Computed values

Cu54Ag18F in P4mm (no spin) was studied in r²SCAN, where its calculated VBM–CBM gap equals 0.00 eV.
TaVC in P21/m was studied in r²SCAN, where its calculated VBM–CBM gap equals 0.00 eV.
Within r²SCANh, TlLa12Ag3Ge4S28 in P3 is found to have a calculated VBM–CBM gap of 1.74 eV.
Ca2(O2)F2 in Cmce was studied in HSE, where its calculated VBM–CBM gap equals 5.41 eV.